Computed values

1. B2GaTa5 (001) surface [I4/mcm, #140]: the study of adsorption in BEEF-vdW (on RPBE's structures) standard deviation of the hydrogen adsorption energy over the BEEF-vdW ensemble 0.07 eV